Simulation summary

Q: What does ωB97M-V//ωB97X-D3(BJ) give for the reactant complex of the gas-phase abstraction Ru(cymene)(tmm) + H → Ru(cyclo[C(C(CH3)2)CHCHC(CH3)CHCH])(tmm) + H2 (doublet; cymene: p-cymene, tmm: trimethylenemethane) (remark: not checked against measurements)?
A: The enthalpy relative to the separated reactants at 298 K is 2.8 kJ mol⁻¹.

Task: estimate the ωB97M-V//ωB97X-D3(BJ) result for an intermediate formed when MoF6 undergoes gas-phase ligand exchange with AlCl3 to yield MoClF5 and AlCl2F (2S+1 = 1, both reactant-side and product-side bonds present) (remark: not checked against measurements).
Answer: enthalpy relative to the separated reactants at 298 K -43.0 kJ mol⁻¹